Ga-site vacancy with H added, near the interface of pseudomorphic Al₀.₂₅Ga₀.₇₅N on GaN(0001), 4.2 Å into the Al0.25Ga0.75N from interface 1, the Ga face, (0001), of GaN against Al0.25Ga0.75N
functional: r2SCAN meta-GGA
remark: one site in one model; this method missed its lab check
length of the N-H bond, charge -1: 1.029 Å
nitrogen–hydrogen harmonic stretching wavenumber, charge state -1: 3301 1/cm
anharmonic N–H stretching frequency, charge state -1: 3128 1/cm
harmonic N-D stretching-mode wavenumber in the -1 charge state: 2412 1/cm
anharmonic ν(N-D), q = -1: 2319 1/cm

Si dangling bond (backed by three O) with added NH2 near the interface of SiO2 on Si(110), 4.3 Å into the amorphous SiO2 from interface 2
functional: r2SCAN meta-GGA
remark: one site in one model; this method missed its lab check
length of the N-H bond, charge 0: 1.005 Å
nitrogen–hydrogen harmonic stretching wavenumber, charge state 0: 3652 1/cm
anharmonic N–H stretching frequency, charge state 0: 3515 1/cm
harmonic N-D stretching-mode wavenumber in the 0 charge state: 2668 1/cm
anharmonic ν(N-D), q = 0: 2594 1/cm